Ba6ZrSe5S3 [Fmm2, #42] by DFT (r2SCAN) → crystallographic density Dx 4.365 g/cc, nearest-neighbor distance averaged over all atoms 2.970 angstrom, a-axis length 12.81 angstrom, b-axis lattice constant 12.95 angstrom, unit cell dimension c 12.90 angstrom, average nearest-neighbor distance for sulfur atoms 2.620 angstrom
TiNbVBi [I4/mmm, #139] by hybrid DFT (HSE06) → D(E) averaged from about 0.2 eV below to about 0.2 eV above EF 0.442 states/eV per atom
LaAg4In [F-43m, #216] by DFT (r2SCAN) → volume 21.1 Å^3/atom
BaSiTeO6 [P-6c2, #188] by DFT (r2SCAN) → CBM effective mass 0.56 m_0
BeCuGaTe3 [Cm, #8] by revPBE0+SOC → lowest optical phonon frequency at Γ (imaginary shown as negative) 58.86 1/cm
K3AuO2 [Ibam] by DFT (PBEsol) (remark: doubtful) → hole effective mass (harmonic mean over directions) 6.424 m_0
NbVFe [Imma, #74] by DFT (PBEsol) (remark: without LO-TO splitting) → ω_max(Γ) 384 1/cm
MgInAlTe4 [I-4] by DFT (PBEsol) → total (electronic + ionic) dielectric constant 10.8